First-principles data

Formula & Symmetry & Functional & Remark & Magnetization M [μB per atom] \\
\hline
TaRh3Si & Pnma & r²SCAN & - & 0.0 \\
NaAgFe2S4 & I-4 & r²SCAN & - & 0.0 \\
YB4 & P4/mbm & revTPSS & - & 0.0 \\
Be3N2 & Cmc2_1 & r2SCANh & - & 0.0 \\
GeIrO3 & P21/c & r²SCAN & - & 0.0 \\
AlZr3N5 & P21/c & r2SCAN+rVV10 & - & 0.0 \\
YCrNbO6 & P2/c & r2SCAN+U & the magnetic order is undecided & 0.2 \\
CuInO & P-3 & r²SCAN & - & 0.0 \\
TaW2N5 & P31m & r²SCAN & - & 0.0 \\
CuAuSe & Cmme & r2SCAN+rVV10 & - & 0.0 \\
ZrMoO5 & P2_1/c & r²SCAN & - & 0.0 \\
Mg2Mn2SnSb & P4mm & r²SCAN & - & 0.0 \\
SbAsTe3 & C2/m & r2SCAN+rVV10 & - & 0.0 \\
Mg2SiO4 & Pbam & r²SCAN & - & 0.0 \\
ZrSi6 & R-3m & r²SCAN & - & 0.0 \\
Ba2MgSe4 & C222 & r2SCAN+rVV10 & - & 0.0 \\